First-principles data

Calculations on O4PTa (Amm2) with RPA@r2SCAN yield an E_form of -2.33 eV/atom.
Calculations on CdPbBr6 (cadmium lead bromide) (R-3) with r2SCAN+rVV10 yield a hole conductivity effective mass (directional harmonic mean) of 0.584 m_0.
Calculations on gamma-FeSi2 (+3.6% biaxial strain parallel to (001), zero out-of-plane strain) with r2SCAN (remark: doubtful: differences from other cells or methods may come from unequal k-meshes, smearings or other settings; without LO-TO splitting) yield a top zone-centre optical mode of 281 cm-1.
With MACE-MPA-0 (machine-learned potential), we obtain for intermetallic Ag10PtAu (Fmmm) (under biaxial strain of -1.5% in the (100) plane) a total energy per atom referenced to zero strain of 3.904 meV/atom and a mean in-plane stress (negative in compression) of -2.365 GPa.
Calculations on Cl2Cs2F4S (I4/m) with TPSS (remark: doubtful: it includes the strain energy of another functional's geometry) yield an E_form of -1.74 eV/atom.
Calculations on Mo2O3 (R-3c) with PBEsol yield a lowest zone-centre optic mode frequency (negative when imaginary) of 242.6 cm-1.
Calculations on La2Si2Te (R-3m) with PBEsol (remark: without LO-TO splitting) yield a top zone-centre optical mode of 327 cm-1.
Calculations on NaAuTe (sodium gold telluride) (F-43m) with PBEsol yield a G_H of 3.87 GPa, a Hill Young's modulus E_H of 11.28 GPa, an elastic constant C11 of 58.31 GPa, an elastic constant C12 of 39.34 GPa, an elastic constant C44 of 1.90 GPa and a ν_VRH of 0.459.
With LAK, we obtain for Nb2S4SeTe3W2 (Pm) (remark: doubtful: it includes the strain energy of another functional's geometry) a mixing energy relative to WNbS2Se2 and WNbS2Te2 in the R3m structure of -4.428 meV/atom.
With LDA, we obtain for HfTaN (hafnium tantalum nitride) (P3m1) (constrained to the HfZrN lattice) a DOS within ~0.2 eV of E_F of 0.265 states/eV per atom and a mean Fermi speed of 3.982 10⁵ m/s.
Calculations on Sn3GeSi2 (Imm2) with HSE06 yield a lowest zone-centre optic mode frequency (negative when imaginary) of 52.34 cm-1.
With MACE-MPA-0+D3(BJ) (machine-learned potential), we obtain for LiCdPO4 (I-4) a G_H of 20.63 GPa, a Hill Young's modulus E_H of 55.74 GPa, an elastic constant C11 of 91.21 GPa, an elastic constant C12 of 49.24 GPa, an elastic constant C13 of 53.23 GPa and an elastic constant C33 of 69.96 GPa.